Ge1 Mo1 S4 (Imma)
functional: PET-MAD-S 1.6 (machine-learned potential)
lowest optical-branch frequency at the BZ center (negative for an imaginary mode): -80.92 cm⁻¹

Co1 Fe2 Ni1 (P-6m2)
functional: PET-OMat-S (machine-learned potential)
lowest optical-branch frequency at the BZ center (negative for an imaginary mode): 105.6 cm⁻¹

ordered HgS0.375Se0.375Te0.25 (P3m1)
functional: Stillinger-Weber (force field)
lowest optical-branch frequency at the BZ center (negative for an imaginary mode): 16.44 cm⁻¹

ε-indium(II) selenide, (0001)-plane biaxial strain: +2%, cell clamped out of plane
functional: PET-OMAD-S+D3(BJ) (machine-learned potential)
lowest optical-branch frequency at the BZ center (negative for an imaginary mode): 21.21 cm⁻¹

Hg2 S2 Se1 Zn1 (P3m1), -3% uniaxial deformation along [1-100], cell otherwise fixed
functional: PBE
lowest optical-branch frequency at the BZ center (negative for an imaginary mode): 20.85 cm⁻¹

L10 PdZn (P4/mmm), +1.6% uniaxial deformation along [001], cell otherwise fixed
functional: PBEsol
lowest optical-branch frequency at the BZ center (negative for an imaginary mode): 169.6 cm⁻¹

Hf2 Nb1 O8 Ti1 (Pmmm)
functional: SevenNet-0 (machine-learned potential)
lowest optical-branch frequency at the BZ center (negative for an imaginary mode): -115.0 cm⁻¹

CuPt-ordered InGaAs2 (R3m), -1% biaxial strain in the (0001) plane
functional: PET-OMAD-S (machine-learned potential)
lowest optical-branch frequency at the BZ center (negative for an imaginary mode): 41.08 cm⁻¹

Ca1 Cu2 P2 (I4/mmm)
functional: r2SCAN
lowest optical-branch frequency at the BZ center (negative for an imaginary mode): -65.36 cm⁻¹

NbS2, sheet, +3% biaxial strain in its plane
functional: PBEsol
lowest optical-branch frequency at the BZ center (negative for an imaginary mode): 200.0 cm⁻¹

ordered Ga0.5Al0.5P (P-4m2), +0.5% (001) biaxial strain
functional: PBE
lowest optical-branch frequency at the BZ center (negative for an imaginary mode): 94.31 cm⁻¹

ZrSiO4 (I41/amd), -3% uniaxial strain along [110]
functional: PBE
lowest optical-branch frequency at the BZ center (negative for an imaginary mode): 130.9 cm⁻¹
direction-averaged optical dielectric constant: 4.168
n_avg (long-wavelength limit, mean over directions): 2.042
experiment: unstrained ZrSiO4 (zircon, I41/amd): electronic permittivity 3.84 (above 10^12 Hz), refractive index 1.923 (at 589 nm, approximate)

cubic strontium titanium trioxide, (111)-plane biaxial strain: -3%, cell clamped out of plane
functional: rigid-ion Morse (force field)
lowest optical-branch frequency at the BZ center (negative for an imaginary mode): 178.1 cm⁻¹

hexagonal close-packed metallic silver
functional: GFN1-xTB (tight binding)
lowest optical-branch frequency at the BZ center (negative for an imaginary mode): 64.16 cm⁻¹

AgAlO2 (R-3m)
functional: PBEsol
lowest optical-branch frequency at the BZ center (negative for an imaginary mode): -68.32 cm⁻¹

Au1 C1 K5 Se1 (R3m)
functional: SevenNet-0 (machine-learned potential)
lowest optical-branch frequency at the BZ center (negative for an imaginary mode): 31.67 cm⁻¹

ordered CdSn0.5Ge0.5O3 (R3)
functional: SevenNet-0 (machine-learned potential)
lowest optical-branch frequency at the BZ center (negative for an imaginary mode): 95.76 cm⁻¹

CoNiGeSi (Pmm2)
functional: PET-OMat-S (machine-learned potential)
remark: doubtful: it relaxed to a cell whose proportions differ from the given one's by over 8%
lowest optical-branch frequency at the BZ center (negative for an imaginary mode): 142.3 cm⁻¹

AlCd2InO5 (P63/mmc)
functional: PBEsol
lowest optical-branch frequency at the BZ center (negative for an imaginary mode): -55.16 cm⁻¹

ordered Ta0.5Nb0.5P (Pmm2)
functional: PBE
lowest optical-branch frequency at the BZ center (negative for an imaginary mode): 121.1 cm⁻¹

Si2GeSn (P-4m2), +2% biaxial strain in the (001) plane, other dimensions held
functional: GFN1-xTB (tight binding)
lowest optical-branch frequency at the BZ center (negative for an imaginary mode): 53.36 cm⁻¹

ordered InP0.6As0.4 (Imm2)
functional: PET-OMAD-S+D3(BJ) (machine-learned potential)
lowest optical-branch frequency at the BZ center (negative for an imaginary mode): 44.33 cm⁻¹

WSTe (P3m1)
functional: rVV10
lowest optical-branch frequency at the BZ center (negative for an imaginary mode): 105.8 cm⁻¹

carbon, nanosheet, +1% in-plane uniaxial strain perpendicular to the shortest lattice vector
functional: PBEsol
lowest optical-branch frequency at the BZ center (negative for an imaginary mode): 875.2 cm⁻¹